Computed values

| formula | space group | system | method | result |
|---|---|---|---|---|
| Ag₂GeMgS₂Te₂ | Fmm2 | - | r2SCAN meta-GGA | min. optical phonon freq. at Γ (imag. as negative) 37.18 cm-1 |
| Ti3Ag | Pm-3n | - | DFT-LDA | calculated E_g 0.00 eV |
| B₃NP₂ | Imm2 | +1.2% uniaxial deformation along [001] | PET-OMAD-S (machine-learned potential) | isotropic average of the lattice thermal conductivity tensor at 300 K 132.4 W/m-K; Tr(κ_L)/3 at 300 K with zero isotopic mass variance 138.8 W/m-K |
| Mg₂PdZr | P4/mmm | - | r2SCAN meta-GGA | enthalpy of formation -0.30 eV/atom |